Simulation summary

[SCAN+rVV10] C6H14Cl4CoAs2 in #14: magnetization M = 0.1 μB per atom
[LDA] PdCoPt4 in Pmmm: magnetization M = 0.5 μB per atom